Computed values

formula & case & method & remark & F$_{projectile}$ [eV/Å] & instantaneous distance of the projectile from the nearest fluorine atom [Å] & projectile depth below the topmost host atom (negative if above) [Å] & projectile's kinetic energy [eV] \\
\hline
F-Si(100)(2×1) with one Si-F bond on each dimer atom & one impact of a neutral 15 eV Ar atom, incident along the normal, aimed at a point 0.1 Å from the highest Si atom, on a line that passes 0.59 Å from F 1.5 Å above the top and 0.10 Å from Si at the top, slab at 0 K, at the moment of the greatest force on the projectile & r2SCAN molecular dynamics & one trajectory, not a mean & 17.4 & 1.72 & -2.91 & 7.86 \\